First-principles data

Crystal; Case; Theory; Remark; Result
amorphous InGaZnO4 of low density (4.75 g/cm³); "In atom (neighbours O at 2.02, 2.06, 2.06 and 2.11 Å; nearest metal Zn at 3.26 Å; 4.72 Å from the defect) at an O vacancy holding one H (charge 0; as H on metal; the missing O was bonded to 2 In and 1 Ga; nearest metals Ga at 1.8 Å, In at 2.2 Å, In at 2.4 Å, Ga at 3.3 Å and Zn at 3.3 Å)"; LAK on r²SCAN geometries; "a learned potential made the glass; it may ionize in a larger cell; this form is never the stable one in HSE06"; "integrated s spin density within the atom's PAW sphere 0.007 electrons; atomic p spin population (PAW sphere) 0.003 electrons; d spin density integrated over the atom's PAW sphere 0.001 electrons"
amorphous Ga-Zn-O with Ga:Zn = 1:1; "Zn atom (neighbours O at 1.84, 1.91 and 2.05 Å; nearest metal Zn at 2.87 Å; 2.02 Å from the defect) at an O vacancy (charge +1; the missing O was bonded to 2 Ga and 2 Zn; nearest metals Ga at 1.7 Å, Zn at 2.0 Å, Ga at 2.5 Å, Zn at 2.7 Å and Zn at 2.9 Å)"; r2SCAN; "a learned potential made the glass; this form is never the stable one in HSE06"; "integrated s spin density within the atom's PAW sphere 0.013 electrons; atomic p spin population (PAW sphere) 0.027 electrons; d spin density integrated over the atom's PAW sphere 0.015 electrons"
amorphous Ga-Zn-O with Ga:Zn = 1:5; "H atom (neighbours Zn at 1.68 Å (which has 3 O), Zn at 1.83 Å (4 O); nearest O at 2.45 and 2.61 Å) at interstitial H (charge 0; as H on metal; nearest metals Zn at 1.7 Å, Zn at 1.8 Å, Zn at 3.0 Å, Zn at 3.1 Å and Zn at 3.3 Å)"; HSE06 on r²SCAN geometries; "a learned potential made the glass; this form is never the stable one in HSE06"; integrated s spin density within the atom's PAW sphere 0.171 electrons
Ga2O3 in the amorphous state; "Ga atom (neighbours O at 1.81, 1.84, 1.86 and 1.95 Å; H at 1.94 Å; nearest metal Ga at 3.18 Å; 1.94 Å from the defect) at interstitial H (charge 0; as H on metal; nearest metals Ga at 1.8 Å, Ga at 1.9 Å, Ga at 2.4 Å, Ga at 2.9 Å and Ga at 3.0 Å)"; HSE06 on r²SCAN geometries; "a learned potential made the glass; the structure isn't a minimum in HSE06; this form is never the stable one in HSE06"; "integrated s spin density within the atom's PAW sphere -0.003 electrons; atomic p spin population (PAW sphere) -0.003 electrons; d spin density integrated over the atom's PAW sphere 0.006 electrons"
amorphous phase of In-Ga-Zn-O with 1:3:2 cation stoichiometry; "In atom (neighbours O at 2.08, 2.09, 2.10, 2.18 and 2.31 Å; nearest metal Ga at 3.04 Å; 2.56 Å from the defect) at an O vacancy (charge +1; the missing O was bonded to 1 In, 1 Ga and 1 Zn; nearest metals Zn at 1.7 Å, Ga at 1.9 Å, In at 2.6 Å, Ga at 3.0 Å and Ga at 3.0 Å)"; LAK on r²SCAN geometries; "a learned potential made the glass; this form is never the stable one in HSE06"; "integrated s spin density within the atom's PAW sphere 0.001 electrons; atomic p spin population (PAW sphere) 0.000 electrons; d spin density integrated over the atom's PAW sphere 0.000 electrons"
amorphous phase of In-Ga-Zn-O with 4:2:3 cation stoichiometry; "Zn atom (neighbours O at 1.97, 1.98, 2.13 and 2.27 Å; nearest metal In at 3.04 Å; 2.03 Å from the defect) at an O vacancy (charge +1; the missing O was bonded to 3 In and 1 Zn; nearest metals Zn at 2.0 Å, In at 2.1 Å, In at 2.5 Å, In at 3.0 Å and Zn at 3.6 Å)"; r2SCAN; "a learned potential made the glass; it may ionize in a larger cell; this form is never the stable one in HSE06"; "integrated s spin density within the atom's PAW sphere 0.024 electrons; atomic p spin population (PAW sphere) 0.014 electrons; d spin density integrated over the atom's PAW sphere 0.002 electrons"
amorphous phase of In-Ga-Zn-O with 1:2:1 cation stoichiometry; "Ga atom (neighbours O at 1.83, 1.86 and 1.86 Å; nearest metal In at 2.98 Å; 1.68 Å from the defect) at an O vacancy (charge +1; the missing O was bonded to 1 In and 2 Ga; nearest metals Ga at 1.7 Å, In at 1.8 Å, Ga at 2.8 Å, Zn at 3.3 Å and Ga at 3.4 Å)"; r2SCAN; "a learned potential made the glass; this form is never the stable one in HSE06"; "integrated s spin density within the atom's PAW sphere 0.061 electrons; atomic p spin population (PAW sphere) 0.081 electrons; d spin density integrated over the atom's PAW sphere 0.011 electrons"
amorphous In-Ga-Zn oxide (In:Ga:Zn = 1:3:6); "O atom (neighbours Ga at 1.82 Å (which has 3 O), Ga at 1.85 Å (4 O), In at 2.28 Å (5 O); 3.26 Å from the defect) at an O vacancy (charge +1; the missing O was bonded to 1 Ga and 3 Zn; nearest metals Ga at 1.8 Å, Zn at 1.9 Å, Zn at 2.3 Å, Zn at 2.7 Å and Zn at 3.0 Å)"; HSE06 on r²SCAN geometries; "a learned potential made the glass; this form is never the stable one in HSE06"; "integrated s spin density within the atom's PAW sphere 0.003 electrons; atomic p spin population (PAW sphere) 0.040 electrons"
amorphous Ga-Zn-O with Ga:Zn = 1:2; "Zn atom (neighbours O at 1.88, 1.92 and 2.05 Å; nearest metal Zn at 2.66 Å; 2.2 Å from the defect) at an O vacancy (charge +1; the missing O was bonded to 1 Ga and 2 Zn; nearest metals Ga at 1.9 Å, Zn at 2.2 Å, Zn at 2.3 Å, Zn at 3.3 Å and Zn at 3.4 Å)"; LAK on r²SCAN geometries; "a learned potential made the glass; this form is never the stable one in HSE06"; "integrated s spin density within the atom's PAW sphere 0.003 electrons; atomic p spin population (PAW sphere) 0.008 electrons; d spin density integrated over the atom's PAW sphere 0.010 electrons"